* the aqueous cleavage of the Si-N bond of Si(NHSiH3)3-NH2 (a cluster model of silicon nitride) by H2PO4⁻, 3 further explicit waters, etchant at 1 mol/L, associative path: r2SCAN-D4/SMD//B3LYP-D4 (remark: this method missed its lab check; ωB97M-V's Si-N barriers are far below those from measured etch rates) Gibbs free energy barrier at 25 °C (largest rise from the reactants or any preceding minimum) 33.7 kJ/mol, log10 of the per-bond transition state theory rate in s⁻¹ at 25 °C in 1 M etchant 6.9
* Hf-O bond breaking by F⁻(aq) in HfO2 modeled as a Hf(OH)3-OHf(OH)3 cluster, plus 3 explicit H2O, etchant conc. 1 M, route beginning with attachment of the incoming group to the metal: PBE0-D3(BJ)/SMD//B3LYP-D4 (remark: this method missed its lab check; the metal has fewer neighbors than in many solids, so may react far more easily than its film; the metal may hold too few waters; ωB97M-V's barriers on metals are below measured ones; forms with a further bridge, which can be much lower, were left out) Gibbs free energy barrier at 25 °C (largest rise from the reactants or any preceding minimum) 44.3 kJ/mol, log10 of the per-bond transition state theory rate in s⁻¹ at 25 °C in 1 M etchant 5.0
* Ge-Ge bond-breaking step in germanium etching by aqueous F⁻ (cluster model GeH2(OH)-GeH3), with 3 extra explicit solvent waters and 1 molar etchant, a second alternative (associative) to the lowest-lying pathway found: PBE0-D3(BJ)/SMD//B3LYP-D4 (remark: this method missed its lab check; rough, as a constrained structure stands in for a saddle; ωB97M-V's barriers for Ge and SiGe are far above those from measured etch rates) Gibbs free energy barrier at 25 °C (largest rise from the reactants or any preceding minimum) 123.2 kJ/mol
* oxidative attack of H2O2 on the Ge–Si bond of the Ge(GeH3)2(OH)–SiH3 cluster model of SiGe in water, 3 more waters included explicitly, 1 mol dm⁻³ etchant, oxidation proceeds stepwise: ωB97M-V/SMD//B3LYP-D4 (remark: this method missed its lab check; ωB97M-V's barriers for Ge and SiGe are far above those from measured etch rates) Gibbs free energy barrier at 25 °C (largest rise from the reactants or any preceding minimum) 95.6 kJ/mol, log10 of the per-bond transition state theory rate in s⁻¹ at 25 °C in 1 M etchant -4.0, log10 of the bimolecular Eyring rate constant per bond (L mol⁻¹ s⁻¹, 25 °C, dilute limit) -4.0
* aqueous reaction of water with the SiGe model cluster GeH3-SiH3 that breaks the Ge–Si bond, +3 explicit H2O, pure H2O, direct, no adduct: ωB97M-V/SMD//B3LYP-D4 (remark: this method missed its lab check; ωB97M-V's barriers for Ge and SiGe are far above those from measured etch rates) Gibbs free energy barrier at 25 °C (largest rise from the reactants or any preceding minimum) 195.6 kJ/mol, per-bond log10 TST rate (rate in s⁻¹) in water alone at T = 25 °C -21.5
* cleavage of the Si–O bond by HCl in water for the Si(OSiH3)F2-OSiH3 cluster model of SiO2, associative mechanism, 3 additional explicit waters, preformed etchant complex at 1 mol/L: r2SCAN-D4/SMD//B3LYP-D4 (remark: this method missed its lab check) Gibbs free energy barrier at 25 °C (largest rise from the reactants or any preceding minimum) 99.6 kJ/mol, log10 of the reaction rate per bond in 1/s from the Eyring equation at 25 °C with the preassociated etchant complex at 1 M -4.7
* reaction of the SiO2 model cluster Si(OH)3-OSi(OH)3 with OH⁻ and N(CH3)4⁺ in water that breaks the Si–O bond, associative mechanism, 3 additional explicit waters, preformed etchant complex at 1 mol/L: ωB97M-V/C-PCM//B3LYP-D4 (remark: this method missed its lab check) Gibbs free energy barrier at 25 °C (largest rise from the reactants or any preceding minimum) 56.3 kJ/mol, log10 of the reaction rate per bond in 1/s from the Eyring equation at 25 °C with the preassociated etchant complex at 1 M 2.9
* the aqueous cleavage of the Si-O bond of Si(OH)3-OSiH3 (a cluster model of SiO2) by water (helped by NH4⁺), 3 further explicit waters, etchant at 1 mol/L, an alternative to the lowest path found, associative path: ωB97M-V/C-PCM//B3LYP-D4 (remark: this method missed its lab check) Gibbs free energy barrier at 25 °C (largest rise from the reactants or any preceding minimum) 97.2 kJ/mol
* hydrolysis of the Ge–H bond in the germanium cluster model GeH(GeH3)F–H in aqueous solution, direct mechanism in pure water, no adduct, 3 extra explicit H2O, alternative to the lowest-energy path found: ωB97M-V/SMD//B3LYP-D4 (remark: this method missed its lab check; ωB97M-V's barriers for Ge and SiGe are far above those from measured etch rates) Gibbs free energy barrier at 25 °C (largest rise from the reactants or any preceding minimum) 145.9 kJ/mol
* aqueous cleavage of the Si-O bond of Si(C3H7)(OH)2-OSiH3 (a cluster model of a low-k film or a silane's monolayer) by acid hydrolysis with H3O⁺, extra explicit waters: 3, etchant: 1 M, mechanism: associative: ωB97M-V/SMD//B3LYP-D4 (remark: this method missed its lab check; probably too high, as the hydronium must stay beside the bond) Gibbs free energy barrier at 25 °C (largest rise from the reactants or any preceding minimum) 89.4 kJ/mol, log10 of the per-bond transition state theory rate in s⁻¹ at 25 °C in 1 M etchant -2.9, log10 of the bimolecular Eyring rate constant per bond (L mol⁻¹ s⁻¹, 25 °C, dilute limit) -2.9
* reaction of aqueous OH⁻ with the arsenic-doped oxide model cluster SiF3-OAs(OH)2 that breaks the Si–O bond, with 3 extra explicit solvent waters and 1 molar etchant, a second alternative (associative) to the lowest-lying pathway found: ωB97M-V/SMD//B3LYP-D4 (remark: this method missed its lab check) Gibbs free energy barrier at 25 °C (largest rise from the reactants or any preceding minimum) 66.7 kJ/mol
* aqueous cleavage of the B-N bond of B(OH)2-NHB(NH2)2 (a cluster model of boron nitride) by HF with H3O⁺, associative mechanism, 3 additional explicit waters, preformed etchant complex at 1 mol/L: LC-ωPBE-D3(BJ)/SMD//B3LYP-D4 (remark: this method missed its lab check) Gibbs free energy barrier at 25 °C (largest rise from the reactants or any preceding minimum) 40.4 kJ/mol, log10 of the reaction rate per bond in 1/s from the Eyring equation at 25 °C with the preassociated etchant complex at 1 M 5.7